DFT results

Calculations on AlH3(NMe3) adsorbed on Ru(0001), with a full layer of H in fcc hollows (coverage 0.99 per nm², intact) with r2SCAN+rVV10 yield a min. d(Al–Ru), adsorbate Al to surface Ru of 2.59 Å, a min. d(H–Ru), adsorbate H to surface Ru of 1.66 Å, a largest change in d(Al–H) from the free to the adsorbed molecule of 0.184 Å and a largest change in d(Al–N) from the free to the adsorbed molecule of 0.080 Å.